Computed values

Within r²SCAN, hexagonal YLa (P-6m2) is found to have an electronic density of states near the Fermi level (within about 0.2 eV) of 1.985 states/eV per atom, a Fermi velocity averaged over the Fermi surface of 2.577 10⁵ m/s, a free-carrier plasma energy averaged over all directions of 3.451 eV, a Drude plasma frequency for light polarized in the basal plane of 3.494 eV, a c-axis unscreened plasma energy of 3.366 eV and a ⟨ρλ⟩ (orientational average) of 14.47 10⁻¹⁶ Ω m². Within AM05, tetragonal Ti4Zn (I4/mmm) (-2.4% biaxial strain in the (100) plane) is found to have an electronic density of states near the Fermi level (within about 0.2 eV) of 1.116 states/eV per atom, a strain-induced change in total energy of 11.53 meV atom⁻¹ and a direction-averaged in-plane stress σip (positive for tension) of -4.875 GPa. cubic TaCu3 (Fm-3m) was studied in PBEsol, where its electronic density of states near the Fermi level (within about 0.2 eV) equals 0.361 states/eV per atom, its Fermi velocity averaged over the Fermi surface equals 4.528 10⁵ m/s, its Voigt–Reuss–Hill shear modulus equals 52.00 GPa, its modulus of elasticity (Hill average) equals 143.3 GPa, its free-carrier plasma energy averaged over all directions equals 4.075 eV and its ⟨ρλ⟩ (orientational average) equals 14.86 10⁻¹⁶ Ω m². Within PBEsol, tetragonal ZrTiAg (P4/nmm) is found to have an electronic density of states near the Fermi level (within about 0.2 eV) of 0.686 states/eV per atom, a Voigt–Reuss–Hill shear modulus of 40.17 GPa, a modulus of elasticity (Hill average) of 107.9 GPa, a c11 of 163.9 GPa, a c12 of 63.16 GPa and a c13 of 109.9 GPa. Within r2SCAN+D3(BJ), trigonal TiPtSe3Te (P3m1) is found to have an electronic density of states near the Fermi level (within about 0.2 eV) of 0.374 states/eV per atom. hexagonal CoMoN2 (P6_3/mmc) was studied in optB88-vdW+SOC, where its electronic density of states near the Fermi level (within about 0.2 eV) equals 0.723 states/eV per atom, its maximum spin magnetic moment on a single atom equals 2.306 μ_B and its maximum absolute site-resolved orbital moment m_orb equals 0.128 μ_B. Within r2SCAN-L, tetragonal V7Cr (I4/mmm) (-1.5% biaxial strain in the (001) plane) is found to have an electronic density of states near the Fermi level (within about 0.2 eV) of 1.624 states/eV per atom, a strain-induced change in total energy of 5.531 meV atom⁻¹ and a direction-averaged in-plane stress σip (positive for tension) of -4.532 GPa. Within HISS, C49 HfGe2 is found to have an electronic density of states near the Fermi level (within about 0.2 eV) of 0.246 states/eV per atom. Within TM, tetragonal MgAlIn2 (I-4m2) is found to have an electronic density of states near the Fermi level (within about 0.2 eV) of 0.396 states/eV per atom and a Fermi velocity averaged over the Fermi surface of 12.52 10⁵ m/s. NbAlCo4 (F-43m) was studied in LDA (VWN), where its electronic density of states near the Fermi level (within about 0.2 eV) equals 1.213 states/eV per atom and its maximum spin magnetic moment on a single atom equals 0.000 μ_B. Within r2SCAN+SOC, tetragonal Zr2WSi2 (P4/mbm) is found to have an electronic density of states near the Fermi level (within about 0.2 eV) of 0.278 states/eV per atom. Within BEEF-vdW, tetragonal Mo3Al2Cu3 (P-4m2) is found to have an electronic density of states near the Fermi level (within about 0.2 eV) of 0.622 states/eV per atom. monoclinic Ru2Ti2CN (Pm) was studied in LDA, where its electronic density of states near the Fermi level (within about 0.2 eV) equals 0.706 states/eV per atom. tetragonal CaMgAu2Al (I-4m2) was studied in WC, where its electronic density of states near the Fermi level (within about 0.2 eV) equals 0.490 states/eV per atom. Within PBEsol, tetragonal InB3As4 (P-4m2) is found to have an electronic density of states near the Fermi level (within about 0.2 eV) of 0.071 states/eV per atom. Within SCAN, B2 NiAl is found to have an electronic density of states near the Fermi level (within about 0.2 eV) of 0.402 states/eV per atom and a Fermi velocity averaged over the Fermi surface of 7.182 10⁵ m/s. NiAl4Ga (P4/mmm) (on the lattice of NiAl4Si) was studied in r²SCAN, where its electronic density of states near the Fermi level (within about 0.2 eV) equals 0.218 states/eV per atom. orthorhombic Ag5Li (Pmmm) (on the lattice of Ag5Cu) was studied in HSE06, where its electronic density of states near the Fermi level (within about 0.2 eV) equals 0.221 states/eV per atom. Zr4PdZn (P4/mmm) was studied in r²SCAN, where its electronic density of states near the Fermi level (within about 0.2 eV) equals 0.661 states/eV per atom. hexagonal PdSn (P6_3/mmc) was studied in HISS, where its electronic density of states near the Fermi level (within about 0.2 eV) equals 0.361 states/eV per atom and its Fermi velocity averaged over the Fermi surface equals 10.81 10⁵ m/s. Within r²SCAN, hexagonal Sc2NbB6 (P6/mmm) is found to have an electronic density of states near the Fermi level (within about 0.2 eV) of 0.170 states/eV per atom, a Voigt–Reuss–Hill shear modulus of 236.9 GPa, a modulus of elasticity (Hill average) of 529.4 GPa, a c11 of 584.8 GPa, a c12 of 45.39 GPa and a c13 of 100.5 GPa. ScNiCu (Imma) was studied in TM, where its electronic density of states near the Fermi level (within about 0.2 eV) equals 0.584 states/eV per atom. Within HISS, tetragonal Cu3AsTe4 (I-42m) (+2% uniaxial strain along [100]) is found to have an electronic density of states near the Fermi level (within about 0.2 eV) of 0.088 states/eV per atom. Within r2SCAN+SOC, tetragonal PdAg3 (I4/mmm) is found to have an electronic density of states near the Fermi level (within about 0.2 eV) of 0.266 states/eV per atom and a Fermi velocity averaged over the Fermi surface of 10.90 10⁵ m/s. orthorhombic NiSi (Pmmn) (+3% shear strain between [010] and [100]) was studied in LDA, where its electronic density of states near the Fermi level (within about 0.2 eV) equals 0.274 states/eV per atom, its Fermi velocity averaged over the Fermi surface equals 5.885 10⁵ m/s, its strain-induced change in total energy equals 4.170 meV atom⁻¹ and its tangential stress equals 4.009 GPa. Within HSEsol+SOC, MoAs (P-6m2) (-1% uniaxial strain along [0001]) is found to have an electronic density of states near the Fermi level (within about 0.2 eV) of 0.340 states/eV per atom and a Fermi velocity averaged over the Fermi surface of 6.793 10⁵ m/s. rhombohedral WVC2 (R-3m) was studied in LDA, where its electronic density of states near the Fermi level (within about 0.2 eV) equals 0.535 states/eV per atom and its Fermi velocity averaged over the Fermi surface equals 5.591 10⁵ m/s. Within HSEsol, orthorhombic SrZn2AlSi (Imm2) is found to have an electronic density of states near the Fermi level (within about 0.2 eV) of 0.178 states/eV per atom, a Voigt–Reuss–Hill shear modulus of 54.25 GPa, a modulus of elasticity (Hill average) of 128.6 GPa, a ν (Hill average) of 0.185, an isotropic aggregate VP of 5.456 km s⁻¹ and a transverse wave speed cT in a polycrystalline solid of 3.393 km s⁻¹. Within LDA, cubic NbPt3 (Pm-3m) (+1% biaxial strain in the (001) plane, other dimensions held) is found to have an electronic density of states near the Fermi level (within about 0.2 eV) of 1.409 states/eV per atom and a Fermi velocity averaged over the Fermi surface of 2.291 10⁵ m/s. Within r²SCAN, rhombohedral Al5P2As2Bi (R3m) (-1% biaxial strain in the (0001) plane) is found to have an electronic density of states near the Fermi level (within about 0.2 eV) of 0.063 states/eV per atom, a strain-induced change in total energy of 2.272 meV atom⁻¹ and a direction-averaged in-plane stress σip (positive for tension) of -1.562 GPa. Within HSE12s, tetragonal Pb3CGe2 (I-4m2) is found to have an electronic density of states near the Fermi level (within about 0.2 eV) of 0.208 states/eV per atom, a Voigt–Reuss–Hill shear modulus of 28.14 GPa, a modulus of elasticity (Hill average) of 71.99 GPa, a c11 of 93.06 GPa, a c12 of 31.25 GPa and a c13 of 40.15 GPa. Within optB88-vdW, trigonal V3S2Se4 (P-3m1) (on the lattice of Sn3S2Se4) is found to have an electronic density of states near the Fermi level (within about 0.2 eV) of 1.239 states/eV per atom, a degree of spin polarisation around EF of 87.76 % and a maximum spin magnetic moment on a single atom of 1.452 μ_B.